{"formula": "Sn₅Ge₃Si₄", "sg": "Pm", "case": "In substituting for Sn (site 5 of 5), 1 out of 10", "xc": "PET-OMAD-S (machine-learned potential)", "substitution energy [eV]": 0.21}
{"formula": "Sc2TiSnN", "sg": "P4/mmm", "case": "Fe substituting for Sn, 12.5% Fe", "xc": "SCAN+rVV10", "density of states within about 0.4 eV of the Fermi level [states/eV per atom]": 0.738, "spin polarisation near the Fermi level [%]": 2.02, "largest spin moment on one atom [μB]": 2.534}
{"formula": "Ca₄Pd₂Au(101̄1)", "sg": "R3̄m", "case": "12.7-Å-thick slab", "xc": "HSE06", "computed band gap [eV]": 0.00}
{"formula": "ordered CdSn₀.₅Ge₀.₅P₀.₅Sb₁.₅", "sg": "P1", "xc": "PBEsol+D3(BJ)", "remark": "doubtful: it includes the strain energy of another functional's geometry", "formation energy [eV/atom]": 0.10}
{"formula": "Co₂CdSi", "sg": "Cmmm", "xc": "HSE12", "volume [Å³/atom]": 12.2}
{"formula": "ScTiIrNi", "sg": "F4̄3m", "xc": "MACE-MPA-0 (machine-learned potential)", "volume [Å³/atom]": 15.5}
{"formula": "Ca₈As₅Se", "sg": "I4̄", "xc": "SG4", "density of states within about 0.4 eV of the Fermi level [states/eV per atom]": 0.481}
{"formula": "KLiTlSb(112̄0)", "sg": "R3m", "case": "7.1-Å-thick slab", "xc": "HSE06", "surface energy [J/m2]": 0.33}
{"formula": "Sc₁₀Sn₃Sb₃", "sg": "P31m", "case": "In substituting for Sb, 1 out of 9", "xc": "PBEsol", "density of states within about 0.4 eV of the Fermi level [states/eV per atom]": 0.828}
{"formula": "Cs₂SrSn₂S₄", "sg": "C2/m", "case": "In substituting for Sn, 1 out of 6", "xc": "PET-OMAD-S (machine-learned potential)", "substitution energy [eV]": 0.10}
{"formula": "Y2Se3", "sg": "C2/c", "case": "(010) surface, 18.0 Å film", "xc": "WC", "ionization energy [eV]": 5.27}
{"formula": "rutile tin dioxide", "xc": "HSE06", "lattice constant a [Å]": 4.755, "lattice constant c [Å]": 3.188, "density [g/cm³]": 6.942, "mean distance to the nearest neighbour [Å]": 2.059, "shortest distance between two atoms [Å]": 2.059, "observed": "a = 4.73, c = 3.18 Å (cassiterite), density = 6950 kg/m³ (tetragonal, 293 K)"}
{"formula": "Cd₄FeOSe₄(100)", "sg": "I4̄", "case": "4.5-Å-thick slab", "xc": "HSE06", "largest spin moment on one atom [μB]": 3.863}
{"formula": "L12 PdCu3", "sg": "Pm-3m", "case": "Li substituting for Cu, 4.17% Li", "xc": "r2SCAN", "density of states within about 0.4 eV of the Fermi level [states/eV per atom]": 0.344}
{"formula": "ordered Zr₀.₇₅Ti₀.₂₅Pd₃", "sg": "P3̄m1", "xc": "r2SCAN", "density of states within about 0.4 eV of the Fermi level [states/eV per atom]": 0.256, "energy of mixing from TiPd3 and ZrPd3 in the P63/mmc structure [meV/atom]": 6.510}
{"formula": "Cu2ZnGeTe4", "sg": "I-42m", "case": "Mg substituting for Zn, 1 in 4", "xc": "HSE06", "computed gap between filled and empty levels [eV]": 0.474}